Task: estimate the PBEsol result for La2RhCuAs2 in P-6m2.
Answer: theoretical density 7.77 g/cm^3 and total DOS at the Fermi energy 0.52 per eV per atom

Q: What does r2SCAN give for BeCo2O4 in P6_3mc?
A: The theoretical density is 5.61 g/cm^3, the ΔE vs. competing phases is 13 meV/atom and the cohesive energy per atom is 5.31 eV atom⁻¹.

Q: What does r2SCAN give for ScRuGe in P-62m?
A: The theoretical density is 7.52 g/cm^3, the ΔE vs. competing phases is -119 meV/atom and the total DOS at the Fermi energy is 0.28 per eV per atom.

Task: estimate the r2SCAN result for Na3NO4 in R3c.
Answer: theoretical density 2.71 g/cm^3 and cohesive energy per atom 3.53 eV atom⁻¹

Task: estimate the r2SCAN result for U2Sn5Bi in Pmmm.
Answer: theoretical density 10.13 g/cm^3, ΔE vs. competing phases 29 meV/atom, cohesive energy per atom 3.91 eV atom⁻¹ and total DOS at the Fermi energy 0.57 per eV per atom

Q: What does r²SCAN+rVV10 give for α-UO3 in P-3m1?
A: The theoretical density is 9.37 g/cm^3, the ΔE vs. competing phases is 39 meV/atom and the cohesive energy per atom is 6.84 eV atom⁻¹.
Measurements on it find a density of 8.34 g/cm³ (UO3(I), hexagonal, calculated from X-ray cell, X-ray diffraction).

Task: estimate the r2SCAN result for RbSiHS in P2_1/m.
Answer: theoretical density 2.58 g/cm^3, ΔE vs. competing phases 29 meV/atom and cohesive energy per atom 3.42 eV atom⁻¹

Q: What does PBE give for CdI2-type NiTe2?
A: The theoretical density is 7.45 g/cm^3, the cohesive energy per atom is 3.41 eV atom⁻¹ and the total DOS at the Fermi energy is 0.56 per eV per atom.
As measured, it has a density of 7.65 g/cm³ (CdI2 type, powder, pycnometric density, pycnometry).

Task: estimate the r²SCAN+rVV10 result for LaSbSe in P4/nmm.
Answer: theoretical density 6.73 g/cm^3, ΔE vs. competing phases 7 meV/atom, cohesive energy per atom 5.01 eV atom⁻¹ and total DOS at the Fermi energy 0.05 per eV per atom

Q: What does r2SCAN give for Sc2Ni3Sn2 in P-4m2?
A: The theoretical density is 7.13 g/cm^3, the ΔE vs. competing phases is -8 meV/atom, the cohesive energy per atom is 4.67 eV atom⁻¹ and the total DOS at the Fermi energy is 0.54 per eV per atom.

Q: What does r2SCAN give for NaLiSc2O4 in R-3m?
A: The theoretical density is 3.52 g/cm^3, the ΔE vs. competing phases is 24 meV/atom and the cohesive energy per atom is 5.91 eV atom⁻¹.

Task: estimate the r2SCAN result for Cs2B9C2N7 in Amm2.
Answer: theoretical density 2.62 g/cm^3, ΔE vs. competing phases -1 meV/atom and cohesive energy per atom 6.35 eV atom⁻¹

Q: What does r2SCAN give for YThP2 in R-3m?
A: The theoretical density is 6.60 g/cm^3, the ΔE vs. competing phases is 6 meV/atom, the cohesive energy per atom is 6.02 eV atom⁻¹ and the total DOS at the Fermi energy is 0.35 per eV per atom.

Task: estimate the r2SCAN result for NbIr2 in Immm.
Answer: theoretical density 17.25 g/cm^3, cohesive energy per atom 7.33 eV atom⁻¹ and total DOS at the Fermi energy 0.808 per eV per atom

Q: What does r²SCAN+rVV10 give for Cs2ZnS2 in Ibam?
A: The theoretical density is 4.18 g/cm^3, the ΔE vs. competing phases is -43 meV/atom and the cohesive energy per atom is 3.16 eV atom⁻¹.

Task: estimate the r2SCAN result for Ba2PdH in I41/amd.
Answer: theoretical density 5.24 g/cm^3, ΔE vs. competing phases 72 meV/atom, cohesive energy per atom 3.11 eV atom⁻¹ and total DOS at the Fermi energy 0.50 per eV per atom